1. CoIrPdNi5Si8 (space group Pm, No. 6): GFN1-xTB (tight binding) energy of mixing from CoPd2Ni5Si8 and CoIr2Ni5Si8 in the Pm structure -3.682 meV/atom